Computed values

formula & symmetry & case & functional & remark & result \\
\hline
amorphous Si3N4 & - & one Ar atom & transition-state theory on r2SCAN on r2SCAN+rVV10 geometries & not checked against measurements; a learned potential made the glass; uncertain by an order of magnitude or more; a real film may be far more permeable; in some cells a lower path may be missing, or the gas only turns or shifts at the saddle, or counted from a lower form of the glass & common logarithm of the infinite-dilution permeability in mol m⁻¹ s⁻¹ Pa⁻¹ at T = 25 °C (median of 5 supercells) -142.6; common logarithm of the infinite-dilution permeability in mol m⁻¹ s⁻¹ Pa⁻¹ at T = 200 °C (median of 5 supercells) -95.2; common logarithm of the infinite-dilution permeability in mol m⁻¹ s⁻¹ Pa⁻¹ at T = 400 °C (median of 5 supercells) -71.2; common logarithm of the infinite-dilution permeability in mol m⁻¹ s⁻¹ Pa⁻¹ at T = 900 °C (median of 5 supercells) -47.0 \\
pristine surface of amorphous InGaZnO$_{4}$ & - & C atom (bonded to 3 H and N; one of 6 alike) of intact adsorbed In(NMe2)3, adsorbed at a surface density of 0.86 × 10¹⁴ per cm² & PBEsol ΔSCF on r2SCAN+rVV10 geometries & not checked against measurements; one small patch, and a learned potential made the glass & core-level C 1s binding-energy shift (relative to C bonded to 3 H and N in gaseous In(NMe2)3) 0.37 eV \\
hydroxylated α-Al2O3(0001), with 15.3 bridging OH per nm² & - & reaction O-H* + B2H6 → O-B2H5* + H2 (first ligand exchange), 1.37 nm² cell & RPBE//r2SCAN+rVV10 & not checked against measurements & ΔE$_{ads}$ before reaction (negative if bound) 0.11 eV; E$_{rxn}$ at the most stable site found (separated products vs. separated reactants) -0.33 eV \\
gas-phase dissociative electron attachment e⁻ + PH2(NMe2) → PH2 + NMe2⁻ & - & - & ωB97M-V//ωB97X-D3(BJ) & not checked against measurements & 0 K thermochemical threshold energy 2.36 eV \\
OH-terminated amorphous SiO$_{2}$ (4.1 OH nm⁻²) & - & reaction O-H* + SiH2(NEt2)2 → O-SiH2(NEt2)* + HNEt2 (SiH2(NEt2)2 = bis(diethylamino)silane) at a full inhibitor layer of (dimethylamino)trimethylsilane (bound by SiMe3(NMe2) + H* → SiC3H9* + C2H7N; 2.8 per nm²), less one molecule per cell,, 1.45 nm² supercell, gas pressure 10 Pa & transition-state theory on rev-vdW-DF2//r2SCAN+rVV10 & not checked against measurements; one patch of a glass that a learned potential made; the slab has a lower form; with estimated vibrations & log10(net TOF / s⁻¹) at 150 °C, without competing reactions -3.2; log10(net TOF / s⁻¹) at 250 °C, without competing reactions -3.3; log10(net TOF / s⁻¹) at 350 °C, without competing reactions -3.3 \\
TiAl$_{3}$ & I4/mmm, tetragonal & Co diffusion via vacancies, on the Al sublattice, in a pair with one Al vacancy & optB86b-vdW on r2SCAN geometries & - & magnetic moment of Co in the lowest-energy state 0.63 μB \\
N_O defect in a-In-Ga-Zn-O with a cation ratio of In:Ga:Zn = 1:1:2 & - & in place of an O atom that was bonded to Ga at 1.80 and 1.88 Å and Zn at 1.96 Å, Fermi level at the bottom of the conduction band, with 1/2 N$_{2}$ and 1/2 O$_{2}$ as references & r2SCAN & a learned potential made the glass; not checked against measurements, and a related check on crystals missed; one site in one model & formation energy in charge state +1 5.48 eV; formation energy in charge state -1 3.64 eV \\
VSi2 & P6222 & (10-12) surface, outer planes as cut: VSi/V/VSi/Si at depths of 0.0/0.4/0.8/1.2 Å & rev-vdW-DF2 & not checked against measurements & surface formation energy (at mid-range chemical potentials) 3.09 J/m^2; surface formation energy (Si-poor limit) 2.99 J/m^2; surface formation energy (Si-rich limit) 3.20 J/m^2 \\
adsorbate-free Mo(110) & - & surface Mo atom (bonded to 10 Mo, and to O, Cl and Mo of the adsorbate; 0.2 Å above the adsorbate-free surface's top heavy atom) beside reacted MoO2Cl2 (split into ClMo (on Mo), 2 × O (on Mo) and Cl (on Mo)), adsorbed at a surface density of 0.89 × 10¹⁴ per cm² & r2SCAN on r2SCAN+rVV10 geometries & other products may be lower & ground-state Bader charge of Mo 0.48 e; QTAIM charge of Mo in the presence of the core hole, including the hole's charge 0.03 e \\
amorphous In-Zn oxide (In:Zn = 1:1) & - & random O atom, defect-free & r2SCAN with half a core hole & such values missed their lab check; a learned potential made the glass & O K-edge onset for O bonded to 4 In (σ = 0.25 Mb, 1 eV broadening, calibrated to expt. ZnO peak, avg. of 4 sites) 531.09 eV; O K-edge absorption onset averaged over the 4 sites bonded to 1 In and 3 Zn (0.25 Mb threshold, 1 eV broadening, calibrated to the measured ZnO peak) 531.90 eV; E$_{centroid}$ (O K-edge XAS, 528–548 eV, 1 eV broadening, calibrated to expt. ZnO peak, avg. of 32 sites) 538.44 eV; lowest O K-edge XAS centroid among 32 sites (528–548 eV window, 1 eV broadening, aligned to the experimental peak of ZnO) 537.55 eV; O K-edge absorption centroid (528–548 eV, 1 eV broadening, calibrated to the measured ZnO peak, maximum over 32 sites) 538.90 eV; 1σ(E$_{centroid}$) for O K-edge XAS over 32 sites 0.33 eV \\
the aqueous cleavage of the Si-N bond of Si(NH2)2F-NHSiH3 (a cluster model of silicon nitride) by HF with H3PO4 & - & 3 further explicit waters, etchant at 1 mol/L, its parts already together, associative path & r2SCAN-D4/SMD//B3LYP-D4 & this method missed its lab check & relative Gibbs energy of TS4 (2 H transfers, 25 °C, separated reactants taken as zero) -75.1 kJ mol⁻¹; Gibbs free energy of the fourth intermediate (adduct) relative to the separated reactants at 25 °C -123.1 kJ mol⁻¹; Gibbs free energy of the fifth transition state (Si–N bond cleavage) relative to the separated reactants at 25 °C -87.7 kJ mol⁻¹; free energy of the product complex with respect to the isolated reactants at 25 °C -114.4 kJ mol⁻¹ \\
Al$_{2}$Ti & Cmmm, orthorhombic & ideal stoichiometry, b axis longer than a axis & r2SCAN + transition-state theory with r2SCAN vibrations & this method missed its lab check on diffusion in compounds; a lower path may exist & E$_{a}$ of Al net-transport diffusivity (not tracer) at 300 °C, ∥ c 2.91 eV; log₁₀ of the c-axis Al diffusivity for net mass transport (not the tracer diffusivity) in cm²/s at 100 °C -40.8; log₁₀ of the c-axis Al diffusivity for net mass transport (not the tracer diffusivity) in cm²/s at 300 °C -27.1; log₁₀ of the c-axis Al diffusivity for net mass transport (not the tracer diffusivity) in cm²/s at 400 °C -23.3; D$_{0}$ of Al for net transport (not tracer), ∥ c 0.03 cm²/s; ΔV* for Al diffusion ∥ c (net transport, not tracer) 0.90 atomic volumes \\
polar orthorhombic (Pca21) HfO$_{2}$ with Ba on 3.12% of the cation sites and compensating vacancies on 1.56% of the O sites & - & coherent with the (111) plane of the polar phase at -2% biaxial strain, in its own most stable orientation, one SQS supercell (Hf$_{31}$BaO$_{63}$) & r2SCAN+rVV10 & - & mean q$_{B}$(Ba) 1.52 e; mean q$_{B}$(Hf) 2.72 e; mean q$_{B}$(O) -1.36 e \\
OH-terminated amorphous HfO$_{2}$ (6.7 OH nm⁻²) & - & reaction C3H7O* → C3H6 + O* + H* at a full inhibitor layer of isopropanol (bound by iPrOH + OH* → C3H7O* + H2O; 5.0 per nm²), supercell area of 1.19 nm² & HSE06-D3(BJ)//r2SCAN+rVV10 & r2SCAN+rVV10 missed its lab check on layers' densities and losses; one patch of a glass that a learned potential made & ΔE$_{rxn}$ (adsorbed products) 0.91 eV; reaction energy after desorption of the gaseous product 1.34 eV; byproduct desorption energy, E$_{des}$ 0.43 eV \\
self-trapped hole center in a-In$_{2}$O$_{3}$ (peroxide configuration, q = +2) & - & Fermi level at the conduction band minimum, against the perfect film & r2SCAN & a learned potential made the glass; not checked against measurements, and a related check on crystals missed & standard deviation over sites at the top of the valence band of the formation energy (charge +2) 0.09 eV \\
GaN in the NaCl (B1) structure containing 16.7% zinc and 8.33% tantalum on the metal sites & - & no applied stress, one SQS realization with cell contents Ga$_{36}$Zn$_{8}$Ta$_{4}$N$_{48}$ & r2SCAN+rVV10 & - & effective coordination number of nitrogen 5.7; average first-shell bond length of N 2.117 Å \\